Calculated properties

According to rev-vdW-DF2, the reaction CH3NC(CH3)NCH* → CH3NC(CH3)N* + CH* on Al-terminated NiAl(100) has a C-N distance in the transition state (breaking bond) of 2.10 Å, a magnitude of the transition state's imaginary frequency (rigid slab) of 349 cm-1, a net Bader charge on the adsorbate in the transition state of -2.71 e and a zero-point correction to the forward barrier of -0.06 eV. At the rev-vdW-DF2 level, CH2C(CH)N* → CH2CCH* + N* on Al/Cu-terminated θ-CuAl2(101) (remark: the surface itself rearranges) shows a C-N distance in the transition state (breaking bond) of 2.05 Å, a magnitude of the transition state's imaginary frequency (rigid slab) of 399 cm-1, a net Bader charge on the adsorbate in the transition state of -3.25 e and a zero-point correction to the forward barrier of -0.11 eV.